DFT results

At the r2SCAN+rVV10 level, AmOBr [P4/nmm] shows a calculated energy gap E$_{g}$ in the insulating spin channel of 4.13 eV.